Within B3LYP-D4/C-PCM, the first intermediate in the aqueous cleavage of the Ga-N bond of Ga(OH)2(H2O)-NHGa(OH)2(H2O) (a cluster model of GaN) by two HF (3 further explicit waters, etchant at 1 mol/L, its parts already together, a path on which the metal first binds the new group; at this point: with the bond whole and a new group other than water on the metal) is found to have an internuclear distance of the scissile Ga–N bond to the leaving group of 1.946 Å, a length of the new Ga-F bond of 1.817 Å and an angle subtended at the central atom by the added group and the leaving group of 110 deg. Within B3LYP-D4/C-PCM, the intermediate in the aqueous cleavage of the Ga-N bond of [Ga(OH)3-NH2]⁻ (a cluster model of GaN in an alkali) by HF2⁻ (3 further explicit waters, etchant at 1 mol/L, a path on which the metal first binds the new group; at this point: with the bond whole and a new group other than water on the metal) (remark: continuum solvation is poor at so high a charge) is found to have an internuclear distance of the scissile Ga–N bond to the leaving group of 2.120 Å, a length of the new Ga-F bond of 1.974 Å and an angle subtended at the central atom by the added group and the leaving group of 175 deg. Within B3LYP-D4/C-PCM, the second transition state in the aqueous cleavage of the Ga-N bond of Ga(OH)2(H2O)-NHGa(OH)2(H2O) (a cluster model of GaN) by acetic acid (3 further explicit waters, etchant at 1 mol/L, a path on which the metal first binds the new group; at this point: Ga-N breaks) is found to have an internuclear distance of the scissile Ga–N bond to the leaving group of 3.013 Å and a magnitude of the imaginary vibrational frequency of 95 cm-1. Within ωB97X-D3(BJ), gaseous Ga(NMe2)3⁻ (doublet, anion of: tris(dimethylamido)gallium) is found to have a center–ligand internuclear distance R(Ga–N) of 1.929 Å and a N-Ga-N bond angle of 107 deg. the second saddle point along the reaction path for Ga–N bond rupture by H3PO4 in water-solvated GaCl2(H2O)-NH2 (cluster model for GaN) (3 further explicit waters, etchant at 1 mol/L, a path on which the metal first binds the new group; at this point: Ga-N breaks) was studied in B3LYP-D4/C-PCM, where its internuclear distance of the scissile Ga–N bond to the leaving group equals 2.886 Å and its magnitude of the imaginary vibrational frequency equals 142 cm-1. the first transition state in the aqueous cleavage of the Ga-N bond of Ga(OH)2(H2O)-NHGa(OH)2(H2O) (a cluster model of GaN) by NH3 (3 further explicit waters, etchant at 1 mol/L, a path on which the metal first binds the new group; at this point: Ga-N forms) was studied in B3LYP-D4/C-PCM, where its internuclear distance of the scissile Ga–N bond to the leaving group equals 1.977 Å, its magnitude of the imaginary vibrational frequency equals 92 cm-1, its gallium–nitrogen separation along the forming bond equals 3.049 Å and its entering group–reaction centre–leaving group angle equals 74 deg. Within B3LYP-D4/C-PCM, the first transition state in the aqueous oxidation of the Ga-N bond of GaCl2(H2O)-NH2 (a cluster model of GaN) by H2O2 (3 further explicit waters, etchant at 1 mol/L, multistep oxidation; at this point: Ga-O forms and 3 H transfers) is found to have an internuclear distance of the scissile Ga–N bond to the leaving group of 2.038 Å, a magnitude of the imaginary vibrational frequency of 647 cm-1, a gallium–oxygen separation along the forming bond of 2.041 Å and an entering group–reaction centre–leaving group angle of 82 deg. the transition state in the aqueous cleavage of the Ga-N bond of GaCl2(H2O)-NH2 (a cluster model of GaN) by acid hydrolysis with H3O⁺ (3 further explicit waters, etchant at 1 mol/L, hydrolysis; at this point: Ga-N breaks and H transfer) was studied in B3LYP-D4/C-PCM, where its internuclear distance of the scissile Ga–N bond to the leaving group equals 2.868 Å and its magnitude of the imaginary vibrational frequency equals 185 cm-1.